FeNi7 in Fm-3m (fixed FePd7 cell) was studied in BEEF-vdW, where its net magnetic moment μ equals 1.01 μ_B/atom. Sr2BeAs2 in Cmc21 (fixed Sr2BeP2 cell) was studied in PBEsol, where its density of states N(E) averaged over approximately EF ± 0.2 eV equals 0.100 states/eV per atom.